{"formula": "the gas-phase protolysis TaH2Cp2(OH) + H2O → TaHCp2(OH)2 + H2", "xc": "PBE0-D3(BJ)//ωB97X-D3(BJ)", "remark": "the same calculation in ωB97M-V missed its lab check on transition metals' reaction enthalpies", "enthalpy change from reactants to products at 298 K [kJ mol⁻¹]": -39.2}
{"formula": "A-type lanthanum oxide", "case": "Al(La)–Ge(La) center, charge 0, spin 1/2, about C1 symmetry, nucleus: O with 1 Ge at 1.83 Å, 1 Al at 1.86 Å and 2 La at 2.63 to 2.64 Å, 1.83 Å from the atom with the most spin", "xc": "HSE06", "remark": "this charge is never the stable one", "principal component of A(¹⁷O) with the smallest absolute value [MHz]": -47.7, "principal component of A(¹⁷O) with the second-largest magnitude [MHz]": -47.7, "oxygen-17 hyperfine interaction tensor eigenvalue farthest from zero [MHz]": -86.3, "core-polarisation term of the isotropic ¹⁷O HFCC [MHz]": 9.60}